orthorhombic Mg₄ZnO₅ [Immm, no. 71], (001)-oriented surface, 7.4 Å film | rigid-ion Morse (force field) | surface energy 2.0 J/m2
PdTeSe [P3m1], (11-20) surface, 9.8 Å film | GGA-PBEsol | surface energy 0.8 J/m2
orthorhombic CrVO₄ [Cmcm, no. 63], (110)-oriented surface, 13.9 Å film | PET-OMat-S (machine-learned potential) | surface energy 1.6 J/m2
Ta3Ge4Si2 [C2], (001) surface, 13.4 Å film | MS2 | workfunction 4.4 eV
orthorhombic PtNiGe₂ [Pmn2₁, no. 31] | GGA-PBE | cell volume per atom 15 Å^3/atom
RuCoGeSi [P21], (001) surface, 4.7 Å film | MACE-MPA-0 (machine-learned potential) | surface energy 1.7 J/m2
tetragonal Zr₃CN₂ [I4/mmm, no. 139] | GGA-PBE | a-axis lattice constant 3.273 Å | length of lattice vector c 13.96 Å | theoretical density 6.970 g/cc | mean NN distance 2.303 Å | min. internuclear distance 2.292 Å
monoclinic Mo₆C₅ [C2/m, no. 12] | GGA-PBE | average DOS within approximately ±0.4 eV of the Fermi level 0.588 states/eV per atom
rhombohedral CdMnSeTe [R3m, no. 160], (11-20)-oriented surface, 4.4 Å film | GGA-PBE (remark: not the ground state) | total magnetic moment per atom 1.2 Bohr magnetons per atom
monoclinic Mg₃Zn₃Al₄N₈ [C2, no. 5] | GGA-PBEsol | electron effective mass m* 0.22 m0
monoclinic AgAlSSe [Cc, no. 9], (010)-oriented surface, 12.5 Å film | HSE03 | computed minimum direct energy gap 2.578 eV
HfCoSi, (110) film, about 8 Å thick (on the ordered crystal's own axes), with Pt for the outermost Co | r2SCAN+rVV10 | workfunction 4.4 eV
orthorhombic MgZn₃O₄ [Amm2, no. 38], (010)-oriented surface, 7.9 Å film | SevenNet-0 (machine-learned potential) | surface energy 2.4 J/m2
In5N2P3 [Imm2] | GGA-PBE (remark: doubtful: it includes the strain energy of another functional's geometry) | enthalpy of formation 0.0 eV/atom
L10 NiFe [P4/mmm], (110) surface, 10.7 Å film | GGA-PBEsol | computed E_gap 0.0 eV
wulfenite (PbMoO4) [I41/a], (001) surface, 6.2 Å film | PET-OMAD-S (machine-learned potential) | surface energy 0.2 J/m2